Task: estimate the PBE result for trigonal SnGeSi in No. 156.
Answer: formation enthalpy 0.14 eV/atom

Task: estimate the GFN1-xTB (tight binding) result for tetragonal SnSi5 in No. 119.
Answer: average volume per atom 23.4 A^3/atom

Task: estimate the PBEsol result for monoclinic HfWO5 in No. 6 (+1.2% axial strain in the [001] direction).
Answer: strain energy 0.479 meV atom⁻¹ and stress along the uniaxial loading direction (positive for tension) 0.933 GPa

Q: What does rev-vdW-DF2 give for hexagonal SbBN2 in No. 187?
A: The DOS within ~0.2 eV of EF is 0.412 states/eV per atom.

Task: estimate the PBE result for Na2CuNbO4 in P-6m2.
Answer: lattice parameter a 3.493 Å, cell parameter along the c axis 10.48 Å, density 3.994 g/cm3, mean nearest-neighbour (NN) spacing 2.033 Å, minimum first-shell distance around O 1.887 Å and longest O–X distance (X = first-shell neighbor) 2.017 Å

Q: What does PBEsol give for chalcopyrite BeSiN2 in I-42d (+1.6% uniaxial strain along [001], other dimensions held)?
A: The direction-averaged hole mass mh (harmonic mean) is 0.842 mₑ, the strain energy is 2.569 meV atom⁻¹ and the stress along the uniaxial loading direction (positive for tension) is 6.384 GPa.

Task: estimate the PBE result for cubic YRh3C in No. 221 (+3% axial strain in the [111] direction) (remark: without LO-TO splitting).
Answer: maximum zone-center phonon frequency (no LO-TO splitting) 323 cm⁻¹

Task: estimate the PET-OMAD-S (machine-learned potential) result for monoclinic WRu3O8 in No. 12 (-3% (010) biaxial strain).
Answer: average volume per atom 10.6 A^3/atom

Q: What does PBE+D3(BJ) give for hexagonal YIn2Bi2As in No. 187?
A: The density is 6.118 g/cm3, the mean nearest-neighbour (NN) spacing is 2.787 Å, the lattice parameter a is 4.791 Å, the cell parameter along the c axis is 11.08 Å and the mean distance d_avg of the 3 nearest atoms from the Y site is 2.766 Å.

Task: estimate the MACE-MPA-0 (machine-learned potential) result for Lu2GaAlO6 in C2/m.
Answer: average volume per atom 11.2 A^3/atom

Task: estimate the PBE result for an isolated sheet of TiVP2S6 (in-plane strain: +0.8%, biaxial) (remark: doubtful).
Answer: workfunction 4.22 eV

Q: What does PET-OMAD-S (machine-learned potential) give for Li2TaNbO6 in R3 (+4.5% biaxial strain in the (0001) plane, other dimensions held)?
A: The strain energy is 42.03 meV atom⁻¹ and the mean in-plane stress σ∥ (positive = tensile) is 12.34 GPa.

Task: estimate the PBEsol result for monoclinic Cs2SiSe3 in No. 12.
Answer: direction-averaged hole mass mh (harmonic mean) 1.444 mₑ

Task: estimate the PBE result for Al3PAsSb in Cm.
Answer: bulk modulus K 64 GPa

Q: What does LDA give for orthorhombic aluminium thiophosphate (AlPS4) in No. 23 (+0.8% (001) biaxial strain)?
A: The softest optical mode frequency at q = 0 (negative if unstable) is 72.95 cm⁻¹.

Q: What does PBE+D3 give for tetragonal lanthanum oxide fluoride?
A: The calculated energy band gap is 4.32 eV.

Task: estimate the PBEsol result for orthorhombic SnWO5 in No. 31 (ε = -3.6% along [001], all other strain components zero) (remark: doubtful).
Answer: strain energy 15.10 meV atom⁻¹

Q: What does PET-OMat-S (machine-learned potential) give for rhombohedral LuCoNiO4 in No. 160?
A: The softest optical mode frequency at q = 0 (negative if unstable) is 88.92 cm⁻¹.

Q: What does BLYP+D3(BJ) give for TlGa3AlN5 in R3m?
A: The formation enthalpy is -0.59 eV/atom.

Task: estimate the SevenNet-l3i5 (machine-learned potential) result for tetragonal Ge2SnTiO6 in No. 123.
Answer: Voigt–Reuss–Hill shear modulus 69.89 GPa, Young's modulus (Voigt–Reuss–Hill average) 186.3 GPa, elastic stiffness constant C11 285.4 GPa, elastic stiffness constant C12 165.3 GPa, elastic stiffness constant C13 117.9 GPa and elastic stiffness constant C33 298.9 GPa

Q: What does LDA give for tetragonal Sr2H2ClBr in No. 99 (-0.8% axial strain in the [100] direction)?
A: The calculated energy band gap is 3.68 eV.

Task: estimate the MACE-MPA-0 (machine-learned potential) result for MoNiSi in F-43m.
Answer: formation enthalpy 0.01 eV/atom

Task: estimate the rev-vdW-DF2 result for monoclinic PbNiCl4 in No. 12 (-4.5% (100) biaxial strain).
Answer: average volume per atom 23.1 A^3/atom

Q: What does HSE06@PBE give for ilmenite-type magnesium metastannate?
A: The calculated smallest valence-to-conduction band gap at the same k-point is 4.330 eV.

Q: What does PBE give for trigonal Y3Si2Br in No. 164 (remark: doubtful: it includes the strain energy of another functional's geometry)?
A: The formation enthalpy is -0.98 eV/atom.

Task: estimate the PBE result for rhombohedral CaFe2ZrO6 in No. 146.
Answer: formation enthalpy -2.15 eV/atom

Task: estimate the SevenNet-0+D3(BJ) (machine-learned potential) result for rhombohedral Sb2STe2 in No. 160 (+1.5% (0001) biaxial strain).
Answer: strain energy 1.605 meV atom⁻¹ and mean in-plane stress σ∥ (positive = tensile) 0.584 GPa

Task: estimate the rVV10 result for CuSnO2 in P4mm (remark: without LO-TO splitting).
Answer: maximum zone-center phonon frequency (no LO-TO splitting) 509 cm⁻¹

Task: estimate the PBE+rVV10L result for monoclinic VTaC2 in No. 10.
Answer: DOS within ~0.4 eV of EF 0.472 states/eV per atom

Q: What does optB86b-vdW give for an isolated sheet of ordered MoS0.5Se1.5 (in-plane strain: +0.8%, biaxial) (remark: doubtful)?
A: The direction-averaged hole mass mh (harmonic mean) is 4.058 mₑ.

Q: What does PBE give for orthorhombic Cs3KRb2Cl3Br3 in No. 35?
A: The effective mass of electrons is 0.35 mₑ.

Q: What does PBE give for monoclinic CuZn5O6 in No. 8 (remark: doubtful)?
A: The DOS within ~0.4 eV of EF is 0.261 states/eV per atom and the DOS spin polarization near EF is -63.43 %.